Computed values

An O atom (bonded to 2 In, 1 Ga and 1 Zn; 3.54 Å from the defect) at an O vacancy (charge 0; the missing O was bonded to 2 In and 1 Ga; nearest metals In at 1.7 Å, In at 1.8 Å, Ga at 2.4 Å, Ga at 3.5 Å and In at 3.7 Å) in amorphous phase of InGaZnO4 (270 K/ps quench) was studied in r²SCAN (remark: such values missed their lab check; a learned potential made the glass; includes a lasting rearrangement of the glass), where its ¹⁷O quadrupole coupling constant (C_Q) equals 2.55 MHz and its EFG asymmetry parameter η equals 0.36.